formula & space group & system & method & result \\
\hline
LiLaVAs2 & Pmmm & spins alternating (001) planes & DFT (PBEsol) & density 6.050 g/cm³; mean distance to the nearest neighbour 2.663 Å \\
VW2Ge3Si3 & I4mm & - & MS2 & density of states within about 0.2 eV of the Fermi level 0.291 states/eV per atom \\